Simulation summary

Compound & Symmetry & Case & Functional & Result \\
\hline
SnGeSi$_2$O$_8$ & P3 & - & optB88-vdW & average electron effective mass 1.14 m_e \\
TlPrCdSe$_3$ & Cmcm & - & HISS & total magnetic moment per atom 0.33 μ_B/atom \\
XeBr2 & I4/mmm & - & r²SCAN+D3(BJ) & mean atomic volume 46.9 Å3/atom \\
C$_6$H$_5$IN$_2$ & P-1 & - & LAK & calculated minimum vertical band gap 1.551 eV \\
zinc-blende SiGe & F-43m & +2% uniaxial strain along [001] & WC & m$_h$* (harmonic average over directions) 0.138 m_e \\
Sr$_3$MnN$_3$ & P6$_3$/m & spins ferromagnetic & r2SCAN & formation energy from the elements -0.90 eV per atom \\
MnPtZn2 & I4/mmm & at 3 GPa & HSE06 & density of states within about 0.2 eV of the Fermi energy 0.265 states/eV per atom; electron spin polarization in an energy window around E$_F$ 5.74 %; largest on-site spin moment 4.371 Bohr magnetons \\
NbCoGe & Pnma & - & r2SCAN & mean atomic volume 13.9 Å3/atom \\
Sc$_4$ZrN$_5$ & I4/m & +1% biaxial strain in the (100) plane, other dimensions held & r2SCAN & density of states within about 0.2 eV of the Fermi energy 0.146 states/eV per atom; strain energy E$_s$ 3.929 meV per atom; mean in-plane stress σ$_∥$ (positive = tensile) 5.326 GPa \\
PdS & P6$_3$/mmc & - & PBEsol & lowest optical-branch frequency at the BZ center (negative for an imaginary mode) 88.36 1/cm \\
BaCuZn$_2$ & Cmcm & - & PBEsol & mean atomic volume 21.9 Å3/atom \\
InCuSe & R-3m & - & MACE-MPA-0 (machine-learned potential) & stiffness matrix element C11 25.40 GPa; stiffness matrix element C12 18.01 GPa; stiffness matrix element C13 17.78 GPa; stiffness matrix element C33 78.18 GPa; stiffness matrix element C44 0.48 GPa \\
NiCuAl2 & P4/mmm & +1% biaxial strain in the (001) plane & r2SCAN & strain perpendicular to the (001) plane -1.202 % \\
Sc$_2$S$_2$Se & R3m & - & r²SCAN+D3(BJ) & calculated minimum vertical band gap 2.288 eV \\
BaIn$_2$O$_4$ & P2$_1$/m & -1.6% biaxial strain in the (100) plane & r2SCAN & distance from In to its farthest first-shell neighbor 2.260 Å; strain perpendicular to the (100) plane 1.074 % \\
CaPt2GaPb & P4/nmm & - & SOGGA & lowest optical-branch frequency at the BZ center (negative for an imaginary mode) 37.07 1/cm \\